Simulation summary

Formula & Space group & System & Method & Remark & Energy of formation [eV per atom] \\
\hline
Cd$_2$SSe & I-42d & - & r2SCAN & - & -0.77 \\
Cu$_4$LaSc & P6/mmm & - & PBEsol & - & -0.19 \\
Ag$_4$As$_2$Ba & P4$_2$/mnm & - & r2SCAN+SOC & doubtful: it includes the strain energy of another functional's geometry & -0.41 \\
FeK$_2$O$_6$Ru & R3m & - & rSCAN & doubtful: it includes the strain energy of another functional's geometry & -1.38 \\
F$_2$RuY$_2$ & I4/mmm & - & r2SCAN & - & -2.51 \\
B$_6$NbSc$_2$ & P6/mmm & - & PBEsol & - & -0.97 \\
Hf3ZrO8 & P-42m & - & PBEsol & - & -3.51 \\
Ga5Ge & Cmmm & - & LDA & - & 0.06 \\
NiBiSe & P213 & - & PBEsol & - & -0.28 \\
Cd$_5$S$_3$Te$_2$ & Imm2 & - & r2SCAN & - & -0.68 \\
Ca6ZnGa & I4/mmm & - & LDA & doubtful: it includes the strain energy of another functional's geometry & -0.18 \\
PtAg2Hg2Cu3 & Pmmm & - & r2SCAN-L & doubtful: it includes the strain energy of another functional's geometry & 0.12 \\
Rb3IrO4 & I4/mmm & - & HSE06 & - & -1.16 \\
Br$_3$ClCs$_2$Hg & Immm & - & LDA & doubtful: it includes the strain energy of another functional's geometry & -1.58 \\
Ag$_2$As$_3$Au$_2$O$_8$P & Pm & - & OFR2 & doubtful: it includes the strain energy of another functional's geometry & -0.75 \\
HfS$_4$Zr & C2/c & atomically thin sheet, 1 monolayer & rev-vdW-DF2 & doubtful: it includes the strain energy of another functional's geometry & -1.66 \\
LiInSi2O6 & C2/c & - & LDA & doubtful: it includes the strain energy of another functional's geometry & -2.77 \\
Nb$_3$Sn$_8$Ta & P422 & - & r2SCAN & - & -0.05 \\
HfO$_{12}$Sn$_3$Zn$_4$ & P-1 & - & PBEsol & - & -1.87 \\
Y8GaSe4S3 & R-3m & - & r2SCAN & - & -2.01 \\
Au$_4$InSn$_2$ & Pbam & - & r2SCAN & - & -0.10 \\
Hf$_3$S$_5$Se$_5$Zr$_2$ & Cm & atomically thin sheet, 1 monolayer & r2SCAN+D3(BJ) & - & -1.64 \\
NiCu3 & P4/mmm & - & PET-OMat-S (machine-learned potential) & - & 0.01 \\
Ba$_2$CuP$_2$Pd & P-6m2 & - & r2SCAN & - & -0.99 \\